First-principles data

According to rev-vdW-DF2, Ti(CH3CH(CH3)OH)(CH3CH(CH3)O)3N adsorbed on N/Ti-terminated TiN(100) has a Bader net charge Q$_{ads}$ of -1.20 e, a ΔΦ (after minus before adsorption) at one adsorbate per 1.34 nm² of -0.15 eV and a maximum harmonic vibrational wavenumber of the adsorbate of 3069 cm⁻¹. According to r²SCAN+rVV10, adsorbed AlI$_{3}$ on alpha-cristobalite SiO$_{2}$(101), 4.9 single SiOH/nm² (undissociated, 0.61 molecules/nm²) has a sum of the net atomic Bader charges over the adsorbate of 0.11 e and an adsorption-induced vacuum level shift of 0.29 eV.